First-principles data

| formula | case | method | remark | result |
|---|---|---|---|---|
| the aqueous cleavage of the Si-O bond of SiH3-OSiH3 (a cluster model of hydrogen silsesquioxane) by water | 3 further explicit waters, in pure water, associative path | LC-ωPBE-D3(BJ)/SMD//B3LYP-D4 | this method missed its lab check | ΔG(separated reactants → reactant complex) at 25 °C 24.2 kJ/mol; G(adduct intermediate) − G(separated reactants) at 25 °C 84.4 kJ/mol; relative free energy of the product complex (PC) at 25 °C, with the sum of the isolated reactants set to zero 28.7 kJ/mol |
| the aqueous cleavage of the Si-H bond of SiH3-H by OH⁻ | 3 further explicit waters, etchant at 1 mol/L, associative path | LC-ωPBE-D3(BJ)/SMD//B3LYP-D4 | this method missed its lab check | ΔG(separated reactants → reactant complex) at 25 °C 28.2 kJ/mol; G_rel of the 1st TS (forming Si–O bond, 25 °C, zero at separated reactants) 56.3 kJ/mol; Gibbs free energy at 25 °C of adduct intermediate Int1 referenced to the infinitely separated reactants 42.4 kJ/mol; G_rel(TS2) at 25 °C (Si–H bond rupture, isolated reactants = 0) 72.5 kJ/mol; ΔG(IM2) relative to isolated reactants (bond cleaved, new group on central atom, T = 25 °C) 51.9 kJ/mol; ΔG(TS3, H transfer) vs. separated reactants at 25 °C 54.4 kJ/mol |
| the aqueous cleavage of the Si-N bond of Si(OH)3-NH2 (a cluster model of silicon nitride) by OH⁻ | 4 further explicit waters, etchant at 1 mol/L, associative path | LC-ωPBE-D3(BJ)/SMD//B3LYP-D4 | this method missed its lab check | ΔG(separated reactants → reactant complex) at 25 °C -0.6 kJ/mol; relative Gibbs energy of TS1 (Si-O bond forming and H transfer, 25 °C, separated reactants taken as zero) 47.6 kJ/mol; Gibbs free energy at 25 °C of adduct intermediate Int1 referenced to the infinitely separated reactants 14.7 kJ/mol; ΔG(separated reactants → TS2) at 25 °C (H transfer) 33.7 kJ/mol; G_rel of intermediate 2 (adduct, 25 °C, reference: reactants at infinite separation) 1.2 kJ/mol; Gibbs energy of the third reaction intermediate (adduct) minus the summed Gibbs energies of the individual reactants at 25 °C -9.8 kJ/mol |
| aqueous oxidation of the Ge-Si bond of GeH2(SiH3)-SiH3 (a cluster model of SiGe) by peracetic acid with HF | 3 additional explicit water molecules, 1 M preassociated etchant, single-step oxidation | r2SCAN-D4/SMD//B3LYP-D4 | this method missed its lab check | ΔG(separated reactants → reactant complex) at 25 °C 23.2 kJ/mol; Gibbs energy of the transition state relative to the separated reactants (Ge-O forms, Si-O forms, Ge-Si breaks, O-O breaks and 2 H transfers, 25 °C) 71.1 kJ/mol; relative free energy of the product complex (PC) at 25 °C, with the sum of the isolated reactants set to zero -389.1 kJ/mol |
| HF2⁻-induced Si–Si cleavage of Si(OH)3-SiH3 in water (cluster model for Si) | associative attack at 1 molar etchant, with 2 more water molecules included explicitly | r2SCAN-D4/SMD//B3LYP-D4 | this method missed its lab check | ΔG(separated reactants → reactant complex) at 25 °C 0.0 kJ/mol; G_rel of the 1st TS (forming Si–F bond, 25 °C, zero at separated reactants) 45.2 kJ/mol; G(adduct intermediate) − G(separated reactants) at 25 °C 23.9 kJ/mol; Gibbs free energy of TS2 (Si–Si cleavage and H transfer) relative to the separated reactants at 25 °C 52.3 kJ/mol; relative free energy of the product complex (PC) at 25 °C, with the sum of the isolated reactants set to zero -113.0 kJ/mol |
| the aqueous cleavage of the Hf-O bond of Hf(OH)3-OHf(OH)3 (a cluster model of HfO2) by F⁻ | no further explicit waters, etchant at 1 mol/L, a path on which the metal first binds the new group | ωB97M-V/SMD//B3LYP-D4 | this method missed its lab check; includes the metal's uptake of water; the metal may hold too few waters; with so few waters the separated reactants lie too high, so the etchant seems too reactive; forms with a further bridge, which can be much lower, were left out | ΔG(separated reactants → reactant complex) at 25 °C -40.4 kJ/mol; G_rel of the 1st TS (forming Hf–F bond, 25 °C, zero at separated reactants) -26.9 kJ/mol; Gibbs free energy of the first intermediate (bond intact, new non-water ligand on the metal) relative to the separated reactants at 25 °C -107.8 kJ/mol; ΔG(separated reactants → TS2) at 25 °C (H transfer) 5.8 kJ/mol; Gibbs free energy of the second intermediate (bond intact, new non-water ligand on the metal) relative to the separated reactants at 25 °C -54.5 kJ/mol; free energy at 25 °C of the third activated complex (cleavage of the Hf-O bond) with the separated reactants taken as zero 1.0 kJ/mol |
| aqueous cleavage of the Si-O bond of SiF3-OSi(CH3)3 (a cluster model of a silylated oxide or low-k film) by HF with H3O⁺ | associative mechanism, 3 additional explicit waters, preformed etchant complex at 1 mol/L | ωB97M-V/SMD//B3LYP-D4 | this method missed its lab check | ΔG(separated reactants → reactant complex) at 25 °C 33.8 kJ/mol; relative Gibbs energy of TS1 (Si-F bond forming and H transfer, 25 °C, separated reactants taken as zero) 53.8 kJ/mol; Gibbs free energy at 25 °C of adduct intermediate Int1 referenced to the infinitely separated reactants 32.0 kJ/mol; ΔG(separated reactants → TS2) at 25 °C (H transfer) 32.2 kJ/mol; G_rel of intermediate 2 (adduct, 25 °C, reference: reactants at infinite separation) 22.4 kJ/mol; relative Gibbs energy of the third transition state (Si-O bond formation, 25 °C, separated reactants = 0) 30.6 kJ/mol |
| aqueous cleavage of the Si-N bond of SiF2-NH in the ring SiF2NH(SiH2NH)2 (a cluster model of silicon nitride) by water | associative pathway in pure water, 3 extra explicit H2O | LC-ωPBE-D3(BJ)/SMD//B3LYP-D4 | this method missed its lab check | ΔG(separated reactants → reactant complex) at 25 °C 26.0 kJ/mol; G_rel of the 1st TS (forming Si–O bond, 25 °C, zero at separated reactants) 54.5 kJ/mol; Gibbs free energy at 25 °C of adduct intermediate Int1 referenced to the infinitely separated reactants 42.8 kJ/mol; ΔG(separated reactants → TS2) at 25 °C (H transfer) 54.2 kJ/mol; G_rel of intermediate 2 (adduct, 25 °C, reference: reactants at infinite separation) 22.8 kJ/mol; G(TS3, 2 H transfers) − ΣG(isolated reactants) at 25 °C 49.2 kJ/mol |
| the aqueous cleavage of the Ge-O bond of GeH(GeH3)2-OH (a cluster model of germanium) by HF | 3 further explicit waters, etchant at 1 mol/L, associative path | LC-ωPBE-D3(BJ)/SMD//B3LYP-D4 | this method missed its lab check | ΔG(separated reactants → reactant complex) at 25 °C 13.1 kJ/mol; Gibbs free energy of the first transition state (Ge-F bond formation and 4 H transfers) relative to the separated reactants at 25 °C 64.0 kJ/mol; G(adduct intermediate) − G(separated reactants) at 25 °C 11.3 kJ/mol; relative free energy of the product complex (PC) at 25 °C, with the sum of the isolated reactants set to zero 14.9 kJ/mol |
| aqueous cleavage of the Sb-O bond of Sb(OH)2-OSb(OH)2 (a cluster model of the native oxide of a III-V compound of Sb) by acid hydrolysis with H3O⁺ | associative attack at 1 molar etchant, with 3 more water molecules included explicitly | r2SCAN-D4/SMD//B3LYP-D4 | this method missed its lab check; probably too high, as the hydronium must stay beside the bond | ΔG(separated reactants → reactant complex) at 25 °C 8.9 kJ/mol; Gibbs free energy at 25 °C of adduct intermediate Int1 referenced to the infinitely separated reactants 4.0 kJ/mol; ΔG(separated reactants → TS2) at 25 °C (H transfer) 13.6 kJ/mol; G_rel of intermediate 2 (adduct, 25 °C, reference: reactants at infinite separation) 14.0 kJ/mol; ΔG(TS3, H transfer) vs. separated reactants at 25 °C 5.1 kJ/mol; Gibbs energy of the third reaction intermediate (adduct) minus the summed Gibbs energies of the individual reactants at 25 °C 3.9 kJ/mol |
| Si–H bond scission by HF(aq) in the Si(GeH3)(OH)2–H cluster model of SiGe | associative attack at 1 molar etchant, with 3 more water molecules included explicitly | ωB97M-V/C-PCM//B3LYP-D4 | this method missed its lab check | ΔG(separated reactants → reactant complex) at 25 °C 24.0 kJ/mol; Gibbs free energy of the first transition state (Si-F bond formation and 2 H transfers) relative to the separated reactants at 25 °C 62.2 kJ/mol; G(adduct intermediate) − G(separated reactants) at 25 °C 53.5 kJ/mol; ΔG(separated reactants → TS2) for Si–H bond cleavage with transfer of H at 25 °C 68.7 kJ/mol; relative free energy of the product complex (PC) at 25 °C, with the sum of the isolated reactants set to zero -94.6 kJ/mol |
| cleavage of the Ge–H bond in the Ge(GeH3)2(SiH3)–H cluster model of SiGe by OH⁻ in aqueous solution | 3 additional explicit water molecules, 1 M etchant, direct pathway without adduct formation | ωB97M-V/SMD//B3LYP-D4 | this method missed its lab check | ΔG(separated reactants → reactant complex) at 25 °C 32.0 kJ/mol; Gibbs energy with respect to the infinitely separated reactants of the intermediate with the bond cleaved and a new group attached to the centre at 25 °C 120.1 kJ/mol; ΔG(separated reactants → TS2) at 25 °C (H transfer) 124.3 kJ/mol; relative free energy of the product complex (PC) at 25 °C, with the sum of the isolated reactants set to zero 26.4 kJ/mol |
| aqueous oxidation of the Si-Si bond of Si(BH3⁻)(SiH3)(OH)-SiH3 (a cluster model of silicon with boron) by HO2⁻ | with 3 extra water molecules treated explicitly, 1 mol L⁻¹ etchant, oxidation via a multistep mechanism | r2SCAN-D4/SMD//B3LYP-D4 | this method missed its lab check; continuum solvation is poor at so high a charge | ΔG(separated reactants → reactant complex) at 25 °C 9.4 kJ/mol; G_rel of the 1st TS (forming Si–O bond, 25 °C, zero at separated reactants) 33.7 kJ/mol; G(intermediate) − G(separated reactants) with the bond still intact at 25 °C 28.7 kJ/mol; ΔG(TS2) vs. separated reactants (Si–O forming, Si–Si and O–O breaking, 25 °C) 22.6 kJ/mol; relative free energy of the product complex (PC) at 25 °C, with the sum of the isolated reactants set to zero -499.7 kJ/mol |
| ethylenediamine-assisted hydrolysis of the Si–O bond in SiF3-OSi(OH)3 (SiO2 cluster model) in aqueous solution | associative attack at 1 molar etchant, with 3 more water molecules included explicitly | LC-ωPBE-D3(BJ)/SMD//B3LYP-D4 | this method missed its lab check | ΔG(separated reactants → reactant complex) at 25 °C -11.1 kJ/mol; G_rel of the 1st TS (forming Si–O bond, 25 °C, zero at separated reactants) 2.4 kJ/mol; Gibbs free energy at 25 °C of adduct intermediate Int1 referenced to the infinitely separated reactants -17.4 kJ/mol; Gibbs free energy of TS2 (2 H transfers) relative to the separated reactants at 25 °C -11.1 kJ/mol; G_rel of intermediate 2 (adduct, 25 °C, reference: reactants at infinite separation) -68.1 kJ/mol; Gibbs free energy of TS3 (Si–O bond formation with H transfer) relative to the separated reactants at 25 °C -28.3 kJ/mol |
| HF2⁻-mediated Si–O bond scission in the SiO2 model cluster SiF3-OSiF3 in water | associative attack at 1 molar etchant, with 3 more water molecules included explicitly | r2SCAN-D4/SMD//B3LYP-D4 | this method missed its lab check | ΔG(separated reactants → reactant complex) at 25 °C 2.7 kJ/mol; Gibbs free energy at 25 °C of adduct intermediate Int1 referenced to the infinitely separated reactants -26.0 kJ/mol; ΔG‡ of TS2 measured from the separated reactants at 25 °C (Si–F formation with 4 H transfers) -7.8 kJ/mol; G_rel of intermediate 2 (adduct, 25 °C, reference: reactants at infinite separation) -52.9 kJ/mol; free energy at 25 °C of the third activated complex (cleavage of the Si-O bond) with the separated reactants taken as zero -25.3 kJ/mol; Gibbs energy of the third reaction intermediate (adduct) minus the summed Gibbs energies of the individual reactants at 25 °C -37.8 kJ/mol |
| the aqueous cleavage of the Si-O bond of Si(OSiH3)3-OH (a cluster model of SiO2) by two HF | 3 further explicit waters, etchant at 1 mol/L, its parts already together, associative path | ωB97M-V/C-PCM//B3LYP-D4 | this method missed its lab check | ΔG(separated reactants → reactant complex) at 25 °C 37.8 kJ/mol; G_rel of the 1st TS (forming Si–F bond, 25 °C, zero at separated reactants) 76.6 kJ/mol; Gibbs free energy at 25 °C of adduct intermediate Int1 referenced to the infinitely separated reactants 62.7 kJ/mol; Gibbs free energy of TS2 (2 H transfers) relative to the separated reactants at 25 °C 61.9 kJ/mol; G_rel of intermediate 2 (adduct, 25 °C, reference: reactants at infinite separation) 36.8 kJ/mol; free energy at 25 °C of the third activated complex (cleavage of the Si-O bond) with the separated reactants taken as zero 41.7 kJ/mol |
| the aqueous cleavage of the Si-Si bond of Si(AsH2)(SiH3)(OH)-SiH3 (a cluster model of silicon with arsenic) by HF | 3 further explicit waters, etchant at 1 mol/L, associative path | PBE0-D3(BJ)/SMD//B3LYP-D4 | this method missed its lab check | ΔG(separated reactants → reactant complex) at 25 °C 11.9 kJ/mol; Gibbs free energy of the first transition state (Si-F bond formation and 2 H transfers) relative to the separated reactants at 25 °C 58.4 kJ/mol; G(adduct intermediate) − G(separated reactants) at 25 °C 47.2 kJ/mol; ΔG(25 °C) for separated reactants → TS2 (2 H transfers accompanying Si–Si cleavage) 97.9 kJ/mol; relative free energy of the product complex (PC) at 25 °C, with the sum of the isolated reactants set to zero -65.2 kJ/mol |
| acid hydrolysis of the Si–C bond in the low-k organosilicate cluster model Si(OSiH3)(OH)2-CH3 by aqueous H3O⁺ | dissociative mechanism, 3 additional explicit waters, etchant concentration 1 mol/L | r2SCAN-D4/SMD//B3LYP-D4 | this method missed its lab check; probably too high, as the hydronium must stay beside the bond | ΔG(separated reactants → reactant complex) at 25 °C 24.2 kJ/mol; Gibbs energy of the first transition state relative to the separated reactants (Si-C breaks and H transfer, 25 °C) 160.3 kJ/mol; free energy of the bond-cleaved intermediate (no replacement group bound) with respect to the isolated reactants at 25 °C 144.6 kJ/mol; relative free energy of the product complex (PC) at 25 °C, with the sum of the isolated reactants set to zero -53.1 kJ/mol |
| Si–Si bond oxidation in SiH2(OH)-Si(OH)3 (Si cluster model) by aqueous HO2⁻ | with 3 extra water molecules treated explicitly, 1 mol L⁻¹ etchant, oxidation via a multistep mechanism | ωB97M-V/C-PCM//B3LYP-D4 | this method missed its lab check | ΔG(separated reactants → reactant complex) at 25 °C -26.0 kJ/mol; relative Gibbs energy of TS1 (Si-O bond forming and H transfer, 25 °C, separated reactants taken as zero) -5.3 kJ/mol; G(adduct intermediate) − G(separated reactants) at 25 °C -23.8 kJ/mol; Gibbs energy at 25 °C of the second activated complex (formation of Si–O, scission of Si–Si and O–O, transfer of hydrogen) taking the separated reactants as zero 7.1 kJ/mol; relative free energy of the product complex (PC) at 25 °C, with the sum of the isolated reactants set to zero -610.5 kJ/mol |
| aqueous cleavage of the Si-O bond of Si(SiH3)3-OH (a cluster model of silicon) by F⁻ | associative attack at 1 molar etchant, with 3 more water molecules included explicitly | PBE0-D3(BJ)/SMD//B3LYP-D4 | this method missed its lab check | ΔG(separated reactants → reactant complex) at 25 °C 16.5 kJ/mol; G_rel of the 1st TS (forming Si–F bond, 25 °C, zero at separated reactants) 51.5 kJ/mol; G(adduct intermediate) − G(separated reactants) at 25 °C 47.8 kJ/mol; Gibbs free energy of TS2 (Si–O bond cleavage with 2 H transfers) relative to the separated reactants at 25 °C 82.3 kJ/mol; relative free energy of the product complex (PC) at 25 °C, with the sum of the isolated reactants set to zero 49.4 kJ/mol |
| acid attack by aqueous H3O⁺ on the silicon nitride model cluster Si(OH)3-NHSiH3 with hydrolysis of its Si–N bond | associative attack at 1 molar etchant, with 3 more water molecules included explicitly | PBE0-D3(BJ)/SMD//B3LYP-D4 | this method missed its lab check | ΔG(separated reactants → reactant complex) at 25 °C 20.3 kJ/mol; G_rel of the 1st TS (forming Si–O bond, 25 °C, zero at separated reactants) 40.8 kJ/mol; Gibbs free energy at 25 °C of adduct intermediate Int1 referenced to the infinitely separated reactants 26.1 kJ/mol; G_rel of intermediate 2 (adduct, 25 °C, reference: reactants at infinite separation) 36.4 kJ/mol; free energy at 25 °C of the third activated complex (cleavage of the Si-N bond) with the separated reactants taken as zero 43.1 kJ/mol; relative free energy of the product complex (PC) at 25 °C, with the sum of the isolated reactants set to zero -29.4 kJ/mol |
| the aqueous cleavage of the Si-Si bond of SiH2(SiH3)-SiH3 (a cluster model of silicon) by F⁻ | 1 further explicit water, etchant at 1 mol/L, associative path | ωB97M-V/SMD//B3LYP-D4 | this method missed its lab check; with so few waters the separated reactants lie too high, so the etchant seems too reactive | ΔG(separated reactants → reactant complex) at 25 °C 17.8 kJ/mol; G_rel of the 1st TS (forming Si–F bond, 25 °C, zero at separated reactants) 23.5 kJ/mol; Gibbs free energy at 25 °C of adduct intermediate Int1 referenced to the infinitely separated reactants 11.9 kJ/mol; Gibbs free energy ΔG at 25 °C of the second transition state, in which the Si–Si bond breaks, referenced to infinitely separated reactants 51.2 kJ/mol; ΔG(IM2) relative to isolated reactants (bond cleaved, new group on central atom, T = 25 °C) 48.2 kJ/mol; Gibbs free energy change ΔG from the free reactants to the 3rd intermediate (bond broken, central atom bearing a new group) at 25 °C 49.4 kJ/mol |
| aqueous oxidation of the Si-Si bond of SiH(GeH3)(SiH3)-SiH3 (a cluster model of SiGe) by HO2⁻ | with 3 extra water molecules treated explicitly, 1 mol L⁻¹ etchant, oxidation via a multistep mechanism | r2SCAN-D4/SMD//B3LYP-D4 | this method missed its lab check | ΔG(separated reactants → reactant complex) at 25 °C 27.7 kJ/mol; G(intermediate) − G(separated reactants) with the bond still intact at 25 °C 14.5 kJ/mol; ΔG(TS2) vs. separated reactants (Si–O forming, Si–Si and O–O breaking, 25 °C) 22.0 kJ/mol; relative free energy of the product complex (PC) at 25 °C, with the sum of the isolated reactants set to zero -474.1 kJ/mol |
| the aqueous cleavage of the Si-N bond of Si(NH2)2F-NHSiH3 (a cluster model of silicon nitride) by H2O2 (keeping its O-O bond) | 3 further explicit waters, etchant at 1 mol/L, associative path | PBE0-D3(BJ)/SMD//B3LYP-D4 | this method missed its lab check | ΔG(separated reactants → reactant complex) at 25 °C 12.7 kJ/mol; G_rel of the 1st TS (forming Si–O bond, 25 °C, zero at separated reactants) 40.4 kJ/mol; Gibbs free energy at 25 °C of adduct intermediate Int1 referenced to the infinitely separated reactants 26.9 kJ/mol; G_rel of intermediate 2 (adduct, 25 °C, reference: reactants at infinite separation) 42.2 kJ/mol; Gibbs energy of the third reaction intermediate (adduct) minus the summed Gibbs energies of the individual reactants at 25 °C -23.9 kJ/mol; Gibbs free energy of the fourth intermediate (adduct) relative to the separated reactants at 25 °C -7.6 kJ/mol |